Computed values

r2SCAN+rVV10 gives Ga2S2Se quintuple layer of α-In2Se3 type (S-Ga-Se-Ga-S from the top) (in a form with both metals fourfold, on its own relaxed lattice) (remark: not checked against measurements) an energy relative to the polar form of 62.14 meV per 5-atom cell.
DFT-LDA predicts that Al2SeTe2 quintuple layer of α-In2Se3 type (Te-Al-Se-Al-Te from the top) (in a form with sixfold metals and the middle anion centred (AbCaB), on its own relaxed lattice) (remark: not checked against measurements; the gap closes away from the polar form, so it's sensitive to the k-mesh) has an energy relative to the polar form of 276.00 meV per 5-atom cell.
r2SCAN+rVV10 predicts that α-In2Se3-type monolayer GaInTe3 (Te-Ga-Te-In-Te, bottom to top) (the polar form is the one with its fourfold metal below, in a form that is polar, but stacked as AbBaC, on the polar form's lattice) (remark: not checked against measurements; the gap closes away from the polar form, so it's sensitive to the k-mesh) has an energy relative to the polar form of 10.65 meV per 5-atom cell.